{"compound": "bare TiN(100) slab", "system": "reaction Mo(CO)6 → Mo(CO)5* + CO* at a full inhibitor layer of pyridine (bound by pyridine → C5H4N* + ½ H2; 4.5 per nm²), in-plane cell area 1.78 nm², pressure of the gas 10 Pa", "method": "transition-state theory on optB88-vdW//r2SCAN+rVV10", "remark": "not checked against measurements; from a constrained structure, not a true saddle; its electronic state is in doubt; the inhibitors move aside, over an unknown barrier; with estimated vibrations", "Arrhenius Ea of the reaction from the adsorbed state at 250 °C [eV]": 4.34, "log10 of the forward rate constant from the adsorbed state (s⁻¹) at 250 °C": -31.2}
{"compound": "amorphous HfO₂ with 6.7 OH per 100 Å² of surface", "system": "reaction O-H* + Hf(NMe2)4 → O-Hf(NMe2)3* + HNMe2 (Hf(NMe2)4 = tetrakis(dimethylamido)hafnium) at a full inhibitor layer of phenylphosphonic acid (bound by PhPO3H2 + OH* → PC6H5O3* + H* + H2O; 3.3 per nm²), in-plane cell area 1.19 nm², pressure of the gas 10 Pa", "method": "transition-state theory on optB88-vdW//r2SCAN+rVV10", "remark": "not checked against measurements; a lower path may exist; one patch of a glass that a learned potential made; with estimated vibrations", "log10 of the forward rate constant from the adsorbed state (s⁻¹) at 250 °C": -15.5}
{"compound": "bare Cu(111)", "system": "reaction HfCp(NMe2)3 → Hf(C5H5)(NMe2)2* + NMe2* (HfCp(NMe2)3 = (cyclopentadienyl)tris(dimethylamido)hafnium) at a full inhibitor layer of (dimethylamino)dimethyl(octyl)silane (bound by SiMe2(nOct)(NMe2) → SiC12H28N* + ½ H2; 1.3 per nm²), 1.48 nm² cell", "method": "rev-vdW-DF2//r2SCAN+rVV10", "remark": "not checked against measurements; an unconfirmed saddle", "TS energy relative to separated reactants [eV]": 1.79, "activation energy Ea referenced to the adsorbed state [eV]": 2.47, "increase in TS energy caused by the inhibitor, relative to the uninhibited surface, each at its best site [eV]": 1.99}
{"compound": "pristine W(110)", "system": "dimethylbis(methylcyclopentadienyl)hafnium adsorbed on a full inhibitor layer of aniline (bound by aniline → C6H6N* + ½ H2; 2.7 per nm²), less one molecule per cell,, in-plane cell area 1.48 nm², pressure of the gas 10 Pa", "method": "transition-state theory on rev-vdW-DF2//r2SCAN+rVV10", "remark": "not checked against measurements; with estimated vibrations", "log10 of the fractional coverage of physisorbed or chemisorbed intact molecules in equilibrium with the gas at 250 °C, not counting reactions": -5.6}
{"compound": "Si-CH₃-terminated amorphous SiO₂ (4.1 groups per nm²)", "system": "reaction Hf(NEtMe)4 → Hf(NEtMe)3* + NEtMe* (opening one of the surface's Si-O bonds; Hf(NEtMe)4 = tetrakis(ethylmethylamido)hafnium), in-plane cell area 1.45 nm², pressure of the gas 10 Pa", "method": "transition-state theory on rev-vdW-DF2//r2SCAN+rVV10", "remark": "this method missed its lab check on sticking probabilities; a lower path may exist; may include the release of crowding strain; one patch of a glass that a learned potential made; the saddle covers only part of the step; the slab may have a lower form", "Arrhenius Ea of the reaction from the adsorbed state at 250 °C [eV]": 1.76, "log10 of the forward rate constant from the adsorbed state (s⁻¹) at 250 °C": -9.8, "log10(k_rev/s⁻¹) at 250 °C": -3.6, "log10 of the reactive uptake coefficient at 250 °C": -22.6}